Ga7AlS8 in P3m1, -1% biaxial strain in the (0001) plane
functional: r2SCAN+D3(BJ)
theoretical Eg: 1.80 eV

PdZnO2 in No. 166, shear strain of +5.4% between the [1-100] and [0001] directions
functional: PBEsol
mean density of states in a window of roughly ±0.2 eV centred on EF: 0.676 states/eV per atom
mean Fermi velocity ⟨vF⟩: 3.742 10⁵ m/s
strain energy: 4.913 meV atom⁻¹
shear stress τ: 2.506 GPa

NbWMo2Co12 in No. 187
functional: r2SCAN
mean density of states in a window of roughly ±0.4 eV centred on EF: 0.632 states/eV per atom
spin polarisation of the electronic states near the Fermi level: -4.31 %
maximum atom-resolved spin moment: 0.598 μ_B

BaSrZnLaTe4 in P2/m
functional: HSE06
B0: 29 GPa

antiperovskite Lu3AlC
functional: HSE06
theoretical Eg: 0.00 eV

Ga5N3PAs in No. 44
functional: PBEsol
theoretical Eg: 0.00 eV

C2H6Se2 in No. 19
functional: rVV10
hole conductivity effective mass (directional harmonic mean): 1.867 m₀

VHfTaO6 in No. 102
functional: r2SCAN
average volume per atom: 11.6 Å³/atom

HfZrO4 in P-4m2, -1.2% biaxial strain in the (001) plane
functional: GW (G0W0@PBE)
theoretical Eg: 5.97 eV

Mo6PtNi2 in P-3m1
functional: HISS
average volume per atom: 14.3 Å³/atom

TaC in P63/mmc
functional: rev-vdW-DF2
E_f: -0.48 eV atom⁻¹
expt.: TaC (Fm-3m): formation enthalpy = -144.7 kJ/mol, or -0.7499 eV/atom (298 K)

Rh5Pt3 in No. 119
functional: MACE-MPA-0 (machine-learned potential)
average volume per atom: 14.6 Å³/atom

Au4AgGa in No. 65
functional: MS-PBEl
mean density of states in a window of roughly ±0.2 eV centred on EF: 0.311 states/eV per atom

Li6AsSb in No. 187
functional: HSE06
E_f: -0.76 eV atom⁻¹

Mg2ZrTiIr2Zn2 in No. 115
functional: rev-vdW-DF2
average volume per atom: 16.0 Å³/atom

Ta5Fe in No. 123
functional: PBEsol
mean density of states in a window of roughly ±0.2 eV centred on EF: 0.821 states/eV per atom
spin polarisation of the electronic states near the Fermi level: 5.24 %
G_Hill: 69.13 GPa
polycrystalline Young's modulus (Hill): 187.5 GPa
elastic constant C11: 305.5 GPa
elastic constant C12: 186.4 GPa

Ag2GeSTe2 in Cmc21
functional: PET-OMAD-S+D3(BJ) (machine-learned potential)
G_Hill: 12.87 GPa
polycrystalline Young's modulus (Hill): 35.50 GPa
νH: 0.379
longitudinal sound velocity vl (polycrystalline): 3.260 km s⁻¹
S-wave velocity of the polycrystalline material: 1.438 km s⁻¹
θD from elastic constants: 164.0 K

Pb4Zn2N2AsP in No. 6
functional: r2SCAN
remark: doubtful: the gap is so narrow that the bands may be inverted
average electron effective mass: 0.34 m₀

Cu2GeSb2 in No. 122
functional: PET-OMat-S (machine-learned potential)
lowest optical phonon frequency at Γ (imaginary shown as negative): -72.10 1/cm

HfPdCoGa in F-43m
functional: optB88-vdW
net magnetic moment μ: 0.10 μB per atom

Zr8MnNi in No. 12, ε_[010] = +1.5%, uniaxial
functional: TM
mean density of states in a window of roughly ±0.2 eV centred on EF: 1.235 states/eV per atom

PdAg2Se in Cmcm, -2.25% biaxial strain in the (001) plane, other dimensions held
functional: HSE06
mean density of states in a window of roughly ±0.2 eV centred on EF: 0.096 states/eV per atom

Sn3Ge12C in P3m1
functional: MACE-MPA-0 (machine-learned potential)
E_f: 0.22 eV atom⁻¹

PbBiSe2F in P4/nmm
functional: HSE06+BSE
median of the optical transition energies: 2.047 eV